Simulation summary

ωB97X-D3(BJ) run on gaseous Ta(NtBu)(NH2)3⁺, doublet, cation of: triamido(tert-butylimido)tantalum finished: shortest centre–ligand Ta–N bond distance = 1.888 angstrom, longest Ta(center)–N(ligand) distance = 1.956 angstrom, smallest N–Ta–N bond angle = 106 degrees, largest N–Ta–N bond angle = 112 degrees
PBEsol ΔSCF on r²SCAN+rVV10 geometries run on clean (1̄11) face of HfO₂ in the monoclinic phase, C atom (bonded to O and Mo, and to O of the surface) of intact adsorbed Mo(CO)6, adsorption density 0.76 nm⁻² (remark: not checked against measurements; less sure, as electrons probably drifted into a level that the hole pulls down) finished: core-level C 1s binding-energy shift (relative to C bonded to O and Mo in gaseous hexacarbonylmolybdenum) = -1.31 eV
scalar-relativistic r²SCAN run on isolated neutral F–Cd atom pair, lowest-lying electronic state obtained finished: energy separation of the two lowest-lying electronic configurations found at an internuclear distance of 0.6 Å = 0.91 eV, energy separation of the two lowest-lying electronic configurations found at an internuclear distance of 0.7 Å = 0.51 eV, energy separation of the two lowest-lying electronic configurations found at an internuclear distance of 0.8 Å = 0.65 eV, energy separation of the two lowest-lying electronic configurations found at an internuclear distance of 0.9 Å = 0.79 eV, energy separation of the two lowest-lying electronic configurations found at an internuclear distance of 1 Å = 0.35 eV
transition-state theory on optB88-vdW//r²SCAN+rVV10 run on methylated amorphous SiO2 (a model of SiOCH), with 2.8 Si-CH3 and 1.4 OH per nm², reaction C-H* + RuO4 → C-(RuO4·H)* at a full inhibitor layer of bis(dimethylamino)dimethylsilane (bound by SiMe2(NMe2)2 + H* → SiC4H12N* + C2H7N; 0.7 per nm²), 1.45 nm² cell, gas at 10 Pa (remark: not checked against measurements; one patch of a glass that a learned potential made; the slab may have a lower form; with estimated vibrations) finished: log10 of net reaction events per site per second at 150 °C, disregarding competing reactions = -8.8, log10 of net reaction events per site per second at 250 °C, disregarding competing reactions = -7.2, log10 of net reaction events per site per second at 350 °C, disregarding competing reactions = -7.5
transition-state theory on r²SCAN+rVV10 run on clean (0001) surface of ruthenium, reaction Hf(NMe2)4 → C8H23HfN4* + H* (by C-H scission; Hf(NMe2)4 = tetrakis(dimethylamido)hafnium) at a full inhibitor layer of methanesulfonic acid (bound by MeSO3H → CH3SO3* + ½ H2; 5.7 per nm²), cell footprint 1.57 nm², gas pressure set to 10 Pa (remark: not checked against measurements; a product has no bond to the surface, and might desorb; an inhibitor lifts off the surface, over an unknown barrier; includes a rearrangement of the surface; the inhibitors move aside, over an unknown barrier; with estimated vibrations) finished: log10 of the reverse rate constant in s⁻¹ at 250 °C = -1.5
ωB97M-V//r²SCAN+rVV10 run on β-Si₃N₄(0001) surface terminated with 6.0 OH nm⁻² and 6.0 NH nm⁻², reaction O-H* + HfI4 → O-HfI3* + HI, 1.50 nm² periodic slab model (remark: r2SCAN+rVV10 missed its lab check on barriers; a lower path may exist; the slab has a lower form) finished: transition-state level, with the zero of energy at the separated reactants = 0.01 eV
rev-vdW-DF2//r²SCAN+rVV10 run on bare Mo(110), tricarbonyl(trimethylenemethane)ruthenium adsorbed on a full inhibitor layer of bis(dimethylamino)dimethylsilane (bound by SiMe2(NMe2)2 → SiC6H17N2* + ½ H2; 2.0 per nm²), 1.54 nm² cell (remark: not checked against measurements; it binds more strongly between the inhibitors) finished: molecular adsorption energy (negative if bound) = -0.38 eV
RPBE//rev-vdW-DF2 run on Al–ligand bond cleavage in Al(N(CH₃)₂)I2* yielding AlI₂* + N(CH₃)₂* on the Al-terminated γ-TiAl (110) facet (remark: this method puts whole depositions too far uphill) finished: reaction energy with each species adsorbed separately = 0.13 eV
DFT (r2SCAN) run on excess Y atom in non-crystalline Si₄O₅N₂, +2 charge state, Fermi level at the middle of the gap, averaged over supercells using the most stable site in each (remark: not checked against measurements; a learned potential made the glass) finished: heat of solution relative to bulk Y = -0.46 eV, solution energy relative to a free yttrium atom = -4.58 eV
r²SCAN + Boltzmann transport with electron-phonon scattering run on B1 zirconium nitride (remark: this method missed its lab check on Hall coefficients for a constant mean free path; the phonons aren't converged) finished: ordinary low-field Hall coefficient RH at 295 K (negative for electrons) = -1.38 ×10⁻¹⁰ m³/C, phonon-limited Hall mobility μH at 295 K = 9.7 cm²/(V s)
r²SCAN+rVV10 run on a single Mo adatom at a close-packed step of Ir(100) finished: adatom energy at the step bottom relative to the terrace = -0.270 eV
DFT (r2SCAN) run on tetragonal (P42/nmc) ZrO2 with La on 6.25% of the cation sites and compensating vacancies on 1.56% of the O sites, stress-free, one quasi-random Zr30La2O63 cell (remark: the same calculation in r2SCAN+rVV10 missed its lab check) finished: average clamped static dielectric constant = 64.6, lowest principal static κ at fixed strain = 20.9, intermediate principal value of the clamped static dielectric tensor = 77.5, largest principal static dielectric constant at fixed strain = 95.4
DFT (r2SCAN) run on amorphous Ga2O3, Ga atom (bonded to 5 O; to 4 O without the defect; 2.51 Å from the defect) at interstitial H (charge -1; as a hydroxyl; nearest metals Ga at 2.5 Å, Ga at 2.5 Å, Ga at 2.6 Å, Ga at 2.7 Å and Ga at 2.7 Å) (remark: such values missed their lab check; a learned potential made the glass; metals trap two of the electrons, and in HSE06 such forms are almost never as stable as charge +1; includes a lasting rearrangement of the glass) finished: ⁷¹Ga quadrupolar coupling constant C_Q = -15.1 MHz, electric field gradient asymmetry parameter = 0.76
DFT-PBEsol run on perovskite-structured BaZrO₃, (111) layer biaxially strained by -2%, P1̄ space group (remark: not checked against measurements) finished: ω_min of the optical phonons at Γ (20-atom cell, nonanalytic term excluded) = 34 cm^-1, highest Γ-point optical phonon frequency (20-atom cell, without LO-TO splitting) = 810 cm^-1
DFT (r2SCAN) run on InGaZnO₄ in the amorphous state, O atom (bonded to 3 In and 1 Ga; 3.98 Å from the defect) at interstitial H (charge -1; as H on metal; nearest metals Zn at 1.7 Å, In at 1.9 Å, Zn at 2.4 Å, In at 3.1 Å and Ga at 3.5 Å) (remark: not checked against measurements; a learned potential made the glass; usually not the lowest form at this charge; without the cell's charged background, about 0.2 eV higher per unit of positive charge; with the core hole its sign may differ) finished: initial-state chemical shift of the O 1s binding energy from its mean in the defect-free film = -0.32 eV, O 1s binding energy shift in the initial-state approximation, relative to the same atom without the defect = -0.15 eV
DFT (r2SCAN) run on amorphous indium gallium zinc oxide with an atomic ratio of In:Ga:Zn = 1:1:2, Zn atom (bonded to 4 O; 2.97 Å from the defect) at interstitial H (charge -1; as H on metal; nearest metals Ga at 1.6 Å, Zn at 2.1 Å, Zn at 3.0 Å, In at 3.2 Å and Zn at 3.3 Å) (remark: such values missed their lab check; a learned potential made the glass; usually not the lowest form at this charge; includes a lasting rearrangement of the glass) finished: zinc-67 quadrupolar coupling C_Q = -16.6 MHz, electric field gradient asymmetry parameter = 0.82